SrIn4Ga3 intermetallic (P4/mmm, #123), In(Ga)[0] center (8-fold site), cell size N_atoms = 32; GGA-PBEsol; N(E) within ~0.4 eV of EF 0.342 states/eV per atom
BaRh2Zn intermetallic (R-3m, #166), (11-20) facet, 8.8 Å thick layer; PET-OMat-S (machine-learned potential); specific surface energy 0.92 J/m²
Y6N5F (C2/m, #12), (010) facet, 5.2 Å thick layer; AM05; N(E) within ~0.2 eV of EF 0.780 states/eV per atom
TiWMn4 intermetallic (F-43m, #216), Zr(Ti) center, site fraction 1/4; HSE06; N(E) within ~0.4 eV of EF 0.717 states/eV per atom
Ru4SiGe (Pmn2_1, #31); PET-OMat-S (machine-learned potential); K0 243 GPa
alpha-tantalum hemicarbide, Ir(Ta) center, 8.33% Ir doping; GGA-PBEsol; N(E) within ~0.4 eV of EF 0.337 states/eV per atom
MgZr4Cu intermetallic (P4/mmm, #123), Au(Mg) center, site fraction 1/4; HSE06; N(E) within ~0.4 eV of EF 0.655 states/eV per atom
Ba8CuGa2 intermetallic (C2/m, #12), (001) facet, 15.0 Å thick layer; r²SCAN; specific surface energy 0.41 J/m²